Simulation summary

Formula  Symmetry  Theory  DOS at E_F [states/eV per atom]  Mean magnitude of the group velocity on the Fermi surface [10⁵ m/s]
gamma-TiCu  P4/nmm, No. 129  r2SCAN meta-GGA  0.586  3.965